When Tl3SbTe3 [R3m] is calculated with MACE-MPA-0 (machine-learned potential) (remark: doubtful: it relaxed to a cell whose proportions differ from the given one's by over 8%; without LO-TO splitting), the highest Γ-point phonon frequency is 149 cm⁻¹.
We ran r²SCAN on In4P3As [Amm2] (remark: without LO-TO splitting) and found that its highest Γ-point phonon frequency is 322 cm⁻¹.